MgPd2As (Fm-3m) (on the lattice of MgPd2Sb) was studied in WC, where its electronic density of states near the Fermi level (within about 0.2 eV) equals 0.391 states/eV per atom and its mean Fermi velocity ⟨v_F⟩ equals 5.436 10⁵ m/s. NbAu4 (I4/m, #87) (-2.4% strain applied along the [001] axis) was studied in PBEsol, where its electronic density of states near the Fermi level (within about 0.2 eV) equals 0.985 states/eV per atom, its ΔE vs. the undeformed cell equals 1.806 meV per atom and its tension-positive uniaxial stress equals -1.147 GPa. Within r2SCAN, ordered Ba0.5Ca0.5SbN (P-4m2, #115) (remark: doubtful) is found to have an electronic density of states near the Fermi level (within about 0.2 eV) of 0.406 states/eV per atom. Within r2SCAN, TiCd2 (P6/mmm, #191) is found to have an electronic density of states near the Fermi level (within about 0.2 eV) of 0.968 states/eV per atom, a mean Fermi velocity ⟨v_F⟩ of 2.647 10⁵ m/s, a spin polarization near the Fermi level of 54.43 % and a maximum local spin moment of 1.311 μ_B. Within vdW-DF2, FeC2N2SeS (Cm, #8) (remark: not the ground state; doubtful: the cell isn't fully relaxed) is found to have an electronic density of states near the Fermi level (within about 0.2 eV) of 0.508 states/eV per atom, a spin polarization near the Fermi level of -66.79 % and a maximum local spin moment of 3.322 μ_B. Within vdW-DF-cx, TiPdAu (I4mm, #107) is found to have an electronic density of states near the Fermi level (within about 0.2 eV) of 0.512 states/eV per atom and a mean Fermi velocity ⟨v_F⟩ of 3.713 10⁵ m/s. CaCuPtSi2 (I-4m2, #119) (ε_biax = +1.2% in the (001) plane) was studied in HSE06, where its electronic density of states near the Fermi level (within about 0.2 eV) equals 0.340 states/eV per atom, its ΔE vs. the undeformed cell equals 2.534 meV per atom and its avg. in-plane stress (+ = tension) equals 1.993 GPa. SrLa (P-6m2, #187) was studied in HSE06, where its electronic density of states near the Fermi level (within about 0.2 eV) equals 1.410 states/eV per atom and its mean Fermi velocity ⟨v_F⟩ equals 2.549 10⁵ m/s. Within PBEsol, W5Al (Cmmm, #65) is found to have an electronic density of states near the Fermi level (within about 0.2 eV) of 0.812 states/eV per atom, a directionally averaged bare plasma frequency of 3.975 eV and a (ρλ)_avg over directions of 11.77 10⁻¹⁶ Ω m². PdPt2Bi2 (R-3m) (+1% biaxial strain in the (0001) plane) was studied in OFR2, where its electronic density of states near the Fermi level (within about 0.2 eV) equals 0.430 states/eV per atom, its ΔE vs. the undeformed cell equals 2.165 meV per atom and its avg. in-plane stress (+ = tension) equals 1.625 GPa. Within SCAN, Zr2TiCu (P4/mmm, #123) (ε_biax = +3% in the (100) plane) is found to have an electronic density of states near the Fermi level (within about 0.2 eV) of 0.786 states/eV per atom and a mean Fermi velocity ⟨v_F⟩ of 2.780 10⁵ m/s. In3BN4 (P-43m, #215) was studied in PBEsol+SOC, where its electronic density of states near the Fermi level (within about 0.2 eV) equals 0.045 states/eV per atom.